DFT results

V2CoAl [I4/mmm] | r2SCAN | mean Bader charge on vanadium atoms 0.31 e | mean Bader charge on cobalt atoms -1.65 e | mean Bader charge on aluminum atoms 1.03 e
monoclinic KAgHgBr₅ [#15] | r²SCAN+rVV10 | mean Bader charge on potassium atoms 0.86 e | mean Bader charge on silver atoms 0.66 e | mean Bader charge on mercury atoms 0.70 e | mean Bader charge on bromine atoms -0.45 e
tetragonal CaY₂CSb [#123] | r2SCAN | mean Bader charge on calcium atoms 1.32 e | mean Bader charge on yttrium atoms 1.59 e | mean Bader charge on carbon atoms -2.36 e | mean Bader charge on antimony atoms -2.15 e
hexagonal Co₆Ge₂P [#189] | r2SCAN | mean Bader charge on cobalt atoms 0.12 e | mean Bader charge on germanium atoms -0.11 e | mean Bader charge on phosphorus atoms -0.53 e
monoclinic FrBaPSe₄ [#11] | r²SCAN+rVV10 | mean Bader charge on francium atoms 0.82 e | mean Bader charge on barium atoms 1.47 e | mean Bader charge on phosphorus atoms 0.54 e | mean Bader charge on selenium atoms -0.71 e
monoclinic Ni₂CrTe₃ [#11] | r²SCAN+rVV10 | mean Bader charge on nickel atoms -0.03 e | mean Bader charge on chromium atoms 0.92 e | mean Bader charge on tellurium atoms -0.29 e
CoNi6Pd [P4/mmm] | r2SCAN | mean Bader charge on cobalt atoms 0.24 e | mean Bader charge on nickel atoms 0.03 e | mean Bader charge on palladium atoms -0.39 e
CmMnPO [P4/nmm] | r2SCAN | average Bader charge of Cm 1.99 e | mean Bader charge on manganese atoms 0.79 e | mean Bader charge on phosphorus atoms -1.45 e | mean Bader charge on oxygen atoms -1.32 e
orthorhombic MnF₄ [#64] | r²SCAN+U+rVV10 | mean Bader charge on manganese atoms 2.27 e | mean Bader charge on fluorine atoms -0.57 e
rhombohedral Yb₂(C₃H₂O₆)₃·6H₂O [#155] | r²SCAN+rVV10 | mean Bader charge on ytterbium atoms 2.31 e | mean Bader charge on hydrogen atoms 0.65 e | mean Bader charge on carbon atoms 1.55 e | mean Bader charge on oxygen atoms -1.26 e
monoclinic Hf₂GaSi [#11] | r2SCAN | mean Bader charge on hafnium atoms 1.37 e | mean Bader charge on gallium atoms -1.17 e | mean Bader charge on silicon atoms -1.57 e
tetragonal Ag₂MnSiSe₄ [#121] | r²SCAN+rVV10 | mean Bader charge on silver atoms 0.33 e | mean Bader charge on manganese atoms 1.14 e | mean Bader charge on silicon atoms 2.19 e | mean Bader charge on selenium atoms -1.00 e
NiGaCrO4 [P4122] | r²SCAN+U | mean Bader charge on nickel atoms 1.32 e | mean Bader charge on gallium atoms 1.93 e | mean Bader charge on chromium atoms 1.88 e | mean Bader charge on oxygen atoms -1.28 e
cubic Sr₂ZrSnO₆ [#225] | r2SCAN | mean Bader charge on strontium atoms 1.65 e | mean Bader charge on zirconium atoms 2.65 e | mean Bader charge on tin atoms 2.60 e | mean Bader charge on oxygen atoms -1.42 e
orthorhombic Fr₃WH₇ [#42] | r2SCAN | mean Bader charge on francium atoms 0.80 e | mean Bader charge on tungsten atoms 1.45 e | mean Bader charge on hydrogen atoms -0.55 e
rhombohedral KYGa₂I₆ [#146] | r²SCAN+rVV10 | mean Bader charge on potassium atoms 0.84 e | mean Bader charge on yttrium atoms 1.97 e | mean Bader charge on gallium atoms 0.56 e | mean Bader charge on iodine atoms -0.66 e